crystal, space group, case, functional, result, expt.
Mn2O5V, "Pnma, no. 62", -, r²SCAN+rVV10, modulus of rigidity (G) 49 GPa; E-modulus 131 GPa, -
CsTmCdTe3, Cmcm, "neutral Te vacancy, Te-rich", r²SCAN+rVV10, energy of formation 2.33 eV, -
K2AsP2, Fmmm, -, G0W0@r²SCAN, calculated G₀W₀ gap 1.70 eV, -
inverse perovskite AlCSc3, -, -, r²SCAN+rVV10, volume per atom 18.1 Å^3/atom, -
CSiTiV, "P-3m1, no. 164", -, r²SCAN, crystallographic density D_x 4.80 g/cm3; decomposition energy (negative if stable) 66 meV per atom; cohesive energy E_c 6.12 eV/atom; electronic DOS g(E_F) 0.38 per eV per atom, -
Sn3SiO5, P21, -, HSE, heat of formation -1.72 eV/atom, -
Bi2O2Se, "I4/mmm, no. 139", -, r²SCAN, modulus of rigidity (G) 27 GPa; E-modulus 74 GPa, Young's modulus 59.9 GPa
AsNbO8Pr2, "I-4m2, no. 119", -, r²SCAN, heat of formation -2.92 eV/atom, -